First-principles data

MACE-MPA-0+D3(BJ) (machine-learned potential) predicts that AlLu2ScO6 (space group C2/m) has a formation energy from the elements of -3.65 eV per atom.